First-principles data

Q: What does PBEsol ΔSCF on r2SCAN+rVV10 geometries give for a C atom (in C2H6NSi; bonded to 3 H and N) of the adsorbed product of the step O-SiH(NMe2)2* → O-SiH(NMeCH2)* + HNMe2 (earlier: SiH(NMe2)3 binds at O-H and loses NMe2 as HNMe2) on amorphous SiO2 with 4.1 OH per nm² (coverage 0.69 per nm²) (remark: not checked against measurements; one small patch, and a learned potential made the glass; the surface is metastable, as it has a lower form; the product may have lower forms)?
A: The core-level C 1s binding-energy shift (relative to C bonded to 3 H and N in gaseous SiH(NMe2)3) is 0.25 eV.